When Li2B2S5 (space group Cmcm, No. 63) is calculated with r²SCAN, the lattice thermal conductivity along the a axis at room temperature from the Boltzmann transport equation with r2SCAN is 2.57 W/m-K, the lattice thermal conductivity along the b axis at room temperature (BTE, r2SCAN) is 1.75 W/m-K, the c-axis κ_lat at room temperature from first-principles Boltzmann transport (r²SCAN) is 2.52 W/m-K, the phonon MFP at 50% of cumulative κL at room temperature from the Boltzmann transport equation with r2SCAN is 19.8 nm, the mean κ_lat at room temperature with no phonon–isotope scattering (r2SCAN phonon BTE) is 2.31 W/m-K and the Γ_4ph/Γ_total of heat-carrying phonons at room temperature (r2SCAN, BTE) is 13.0 %. When Ag2Ga2TeSe3 (space group C2, No. 5) is calculated with r²SCAN, the lattice thermal conductivity along the a axis at room temperature from the Boltzmann transport equation with r2SCAN is 0.79 W/m-K, the lattice thermal conductivity along the b axis at room temperature (BTE, r2SCAN) is 0.75 W/m-K, the c-axis κ_lat at room temperature from first-principles Boltzmann transport (r²SCAN) is 0.90 W/m-K, the phonon MFP at 50% of cumulative κL at room temperature from the Boltzmann transport equation with r2SCAN is 12.0 nm, the mean κ_lat at room temperature with no phonon–isotope scattering (r2SCAN phonon BTE) is 0.81 W/m-K and the Γ_4ph/Γ_total of heat-carrying phonons at room temperature (r2SCAN, BTE) is 25.0 %.